(0 0 1) ScZrCN surface [P4/nmm]
functional: DFT-r2SCAN
dissociative adsorption barrier of gas-phase H<sub>2</sub> (r2SCAN): 0.41 eV
kinetic barrier to dissociation of surface-bound H<sub>2</sub> with the r2SCAN meta-GGA: 0.50 eV
E<sub>TS</sub>(H<sub>2</sub> dissociation, r²SCAN): 0.41 eV
r2SCAN E<sub>ads</sub>(H<sub>2</sub>, molecular): -0.08 eV
energy of dissociatively adsorbed H<sub>2</sub> with adjacent fragments, using the r²SCAN functional: 0.25 eV

B2 RhAl [Pm-3m], (110) surface
functional: DFT-r2SCAN
remark: on (110), with the saddle 0.56 eV below the gas
dissociative adsorption barrier of gas-phase H<sub>2</sub> (r2SCAN): 0.00 eV

ThRhSi3 [I4mm], (100) surface
functional: DFT-r2SCAN
dissociative adsorption barrier of gas-phase H<sub>2</sub> (r2SCAN): 0.13 eV
kinetic barrier to dissociation of surface-bound H<sub>2</sub> with the r2SCAN meta-GGA: 0.32 eV
E<sub>TS</sub>(H<sub>2</sub> dissociation, r²SCAN): 0.13 eV
r2SCAN E<sub>ads</sub>(H<sub>2</sub>, molecular): -0.19 eV
energy of dissociatively adsorbed H<sub>2</sub> with adjacent fragments, using the r²SCAN functional: -0.19 eV

(1 1 1) Ni<sub>4</sub>Al<sub>3</sub>Si<sub>5</sub> surface [P-43m]
functional: DFT-r2SCAN
dissociative adsorption barrier of gas-phase H<sub>2</sub> (r2SCAN): 0.17 eV
E<sub>TS</sub>(H<sub>2</sub> dissociation, r²SCAN): 0.17 eV
energy of dissociatively adsorbed H<sub>2</sub> with adjacent fragments, using the r²SCAN functional: -0.73 eV

(1 1 0) B2 nickel monoaluminide surface [Pm-3m]
functional: DFT-r2SCAN
dissociative adsorption barrier of gas-phase H<sub>2</sub> (r2SCAN): 0.22 eV
E<sub>TS</sub>(H<sub>2</sub> dissociation, r²SCAN): 0.21 eV
energy of dissociatively adsorbed H<sub>2</sub> with adjacent fragments, using the r²SCAN functional: -0.63 eV

(2 1 0) LuPtGa surface [Pnma]
functional: DFT-r2SCAN
dissociative adsorption barrier of gas-phase H<sub>2</sub> (r2SCAN): 0.04 eV
energy of dissociatively adsorbed H<sub>2</sub> with adjacent fragments, using the r²SCAN functional: -0.73 eV
r2SCAN E<sub>ads</sub>(H<sub>2</sub>, molecular): -0.18 eV

(0001) Pt<sub>3</sub>Ga<sub>2</sub>Al<sub>4</sub> surface [P-3m1]
functional: DFT-r2SCAN
dissociative adsorption barrier of gas-phase H<sub>2</sub> (r2SCAN): 0.67 eV
E<sub>TS</sub>(H<sub>2</sub> dissociation, r²SCAN): 0.67 eV

Nd3Cu4Si4 [Immm], (121) surface
functional: DFT-r2SCAN
remark: on (121), nearest to Cu
dissociative adsorption barrier of gas-phase H<sub>2</sub> (r2SCAN): 0.08 eV
kinetic barrier to dissociation of surface-bound H<sub>2</sub> with the r2SCAN meta-GGA: 0.23 eV
E<sub>TS</sub>(H<sub>2</sub> dissociation, r²SCAN): 0.08 eV

(3 1 -1) PdAu<sub>5</sub>Cd surface [Cm]
functional: DFT-r2SCAN
dissociative adsorption barrier of gas-phase H<sub>2</sub> (r2SCAN): 0.21 eV
kinetic barrier to dissociation of surface-bound H<sub>2</sub> with the r2SCAN meta-GGA: 0.35 eV
E<sub>TS</sub>(H<sub>2</sub> dissociation, r²SCAN): 0.21 eV
r2SCAN E<sub>ads</sub>(H<sub>2</sub>, molecular): -0.14 eV
energy of dissociatively adsorbed H<sub>2</sub> with adjacent fragments, using the r²SCAN functional: -0.05 eV

(1 1 1) Fe<sub>2</sub>AlB<sub>2</sub> surface [Cmmm]
functional: DFT-r2SCAN
remark: on (111), with the saddle 0.43 eV below the gas
dissociative adsorption barrier of gas-phase H<sub>2</sub> (r2SCAN): 0.00 eV

(0 1 0) Fe<sub>3</sub>CdAlB<sub>3</sub> surface [Cmcm]
functional: DFT-r2SCAN
remark: on (010), nearest to Cd
dissociative adsorption barrier of gas-phase H<sub>2</sub> (r2SCAN): 1.59 eV
E<sub>TS</sub>(H<sub>2</sub> dissociation, r²SCAN): 1.59 eV
energy of dissociatively adsorbed H<sub>2</sub> with adjacent fragments, using the r²SCAN functional: 0.67 eV

(0 0 1) ZrGeSb surface [P4/nmm]
functional: DFT-r2SCAN
dissociative adsorption barrier of gas-phase H<sub>2</sub> (r2SCAN): 1.02 eV
E<sub>TS</sub>(H<sub>2</sub> dissociation, r²SCAN): 1.02 eV
energy of dissociatively adsorbed H<sub>2</sub> with adjacent fragments, using the r²SCAN functional: -0.07 eV

(1 1 0) ε-dititanium nitride surface
functional: the study of a molecule's splitting in DFT (r2SCAN, on a path from the gas that only a learned potential relaxed)
remark: on (110)
dissociative adsorption barrier of gas-phase H<sub>2</sub> (r2SCAN): 0.00 eV

(0 0 1) Ti<sub>16</sub>N<sub>15</sub> surface [P4/mmm]
functional: DFT-r2SCAN
remark: on the first side of (001), nearest to N and Ti
dissociative adsorption barrier of gas-phase H<sub>2</sub> (r2SCAN): 0.74 eV
kinetic barrier to dissociation of surface-bound H<sub>2</sub> with the r2SCAN meta-GGA: 0.89 eV
E<sub>TS</sub>(H<sub>2</sub> dissociation, r²SCAN): 0.74 eV
energy of dissociatively adsorbed H<sub>2</sub> with adjacent fragments, using the r²SCAN functional: 0.67 eV

Ni4CdB4 [Pmmn], (001) surface
functional: DFT-r2SCAN
remark: on (001), nearest to Cd
dissociative adsorption barrier of gas-phase H<sub>2</sub> (r2SCAN): 1.48 eV
E<sub>TS</sub>(H<sub>2</sub> dissociation, r²SCAN): 1.48 eV
energy of dissociatively adsorbed H<sub>2</sub> with adjacent fragments, using the r²SCAN functional: 0.36 eV

(0 0 1) PdAg<sub>5</sub>Cd surface [Imm2]
functional: DFT-r2SCAN
remark: on the Cd side of (001), nearest to Pd
dissociative adsorption barrier of gas-phase H<sub>2</sub> (r2SCAN): 0.98 eV
E<sub>TS</sub>(H<sub>2</sub> dissociation, r²SCAN): 0.98 eV
energy of dissociatively adsorbed H<sub>2</sub> with adjacent fragments, using the r²SCAN functional: 0.82 eV